## orthorhombic strontium zirconium trioxide(100) surface (space group Pnma), d$_{slab}$ = 8.7 Å
HSE06@PBE results
remark: doubtful: a single step from semilocal orbitals may not be sound here
theoretical band gap: 5.3 eV